Calculated properties

Ba4SbBiO in #107 | TASK | electron effective mass: 0.29 m_e
RbBa2O6At in #148 | LDA | electron effective mass: 0.67 m_e
MnNi3Ga2 in #164, +1.5% biaxial strain in the (0001) plane | PBEsol | density of states within about 0.2 eV of the Fermi level: 0.606 states/eV per atom | spin polarisation near the Fermi level: -27.34 % | largest spin moment on one atom: 3.325 μB | energy relative to the unstrained cell: 6.072 meV/atom | mean in-plane stress, positive in tension: 5.332 GPa
K4Na3AgO4 in I-42m | r2SCAN | density: 3.337 g/cm³ | mean distance to the nearest neighbour: 2.470 Å | lattice constant a: 5.585 Å | lattice constant c: 12.67 Å | mean distance from Na to its 4 nearest neighbours: 2.375 Å | mean distance from Ag to its 4 nearest neighbours: 2.433 Å
MgY2Ir2 in #71, at 1.5 GPa | PET-OMat-S (machine-learned potential) (remark: without LO-TO splitting) | highest zone-center phonon: 321 cm-1
Hf2WSb in #123 | PBEsol | resistivity times mean free path, ρλ (mean over directions): 11.19 10⁻¹⁶ Ω m² | resistivity times mean free path, ρλ (in the basal plane): 14.00 10⁻¹⁶ Ω m² | resistivity times mean free path, ρλ (along c): 7.989 10⁻¹⁶ Ω m² | Poisson's ratio (Hill average): 0.315 | longitudinal speed of sound in a polycrystal: 4.107 km/s | transverse speed of sound in a polycrystal: 2.133 km/s
HfTiZnIn in P4mm, +1.2% biaxial strain in the (001) plane | r²SCAN+SOC | volume: 18.4 Å³/atom
LuAg2GaS4 in #82 | PBEsol | calculated smallest direct gap: 1.651 eV